Cd₄SeTe₃ (space group Cm) was studied in PBEsol, where its energy relative to the Pm structure equals 0.39 meV/atom.